| Crystal | Case | Theory | Remark | Passivation reaction energy (negative if exothermic) exchanging atoms with double hcp La and hcp Hf (Fermi level at mid-gap of amorphous InGa3Zn2O8) [eV] |
|---|---|---|---|---|
| vacant O site with 2 neighboring Hf exchanged for 2 La near the boundary between an amorphous HfO2 film and the underlying amorphous InGa3Zn2O8 | 0.2 Å into the amorphous HfO2 from interface 1 | HSE06 hybrid DFT | one site in one model; includes a wider rearrangement of the stack; a lower structure may be missing; a hybrid's energy for a metal is a doubtful reference; not checked against measurements | 3.99 |